First-principles data

Ruddlesden–Popper K2La2Ti3O10 by r²SCAN with the gap of HSE06, with independent particles => film extinction coefficient at 633 nm 0.00, refractive index n of the film at 633 nm 2.15